[optB88-vdW//rev-vdW-DF2] the reaction Al(acac)(CH3)2* → Al(acac)(CH3)* + CH3* on Rh(100), acac: acetylacetonate (remark: this method puts whole depositions too far uphill): ΔE_rxn (species adsorbed separately) = -0.52 eV